Calculated properties

- ordered TlYTe$_{1.5}$S$_{0.5}$ [P3m1, No. 156]: r2SCAN+rVV10 volume 32 Å³/atom
- HfTa(AsO$_{4}$)$_{3}$ [R3c, No. 161]: r²SCAN distance to the next valence band 0.00 eV
- TaMoS$_{4}$ [Cmm2, No. 35]: r2SCAN+rVV10 shifted to the HSE06 gap refractive index at long wavelengths 4.86, electronic permittivity 23.6, refractive index at 589 nm 2.93, birefringence at long wavelengths 1.929, birefringence at 589 nm 0.894, onset of direct absorption at 1 per μm 0.75 eV
- Mg$_{5}$CrRh$_{6}$ [Immm, No. 71]: r²SCAN nearest neighbours (Cr–Rh) 2.60 Å, nearest neighbours (Mg–Rh) 2.64 Å
- TiCo$_{4}$Cu [F$\bar{4}$3m, No. 216]: r²SCAN bulk modulus 177 GPa
- YMg$_{3}$Al$_{8}$ [P3m1, No. 156]: r²SCAN bulk modulus 73 GPa
- Zr$_{6}$CoPd [I4/mmm, No. 139]: r²SCAN width of hyperbolic range 0.00 eV, mean interband ε2 from 800 to 2500 nm 52
- Zr$_{3}$Sn$_{2}$S$_{8}$ [C2/m, No. 12]: r2SCAN+rVV10 mean Bader charge (Zr) 2.18 e, mean Bader charge (Sn) 1.22 e, mean Bader charge (S) -1.12 e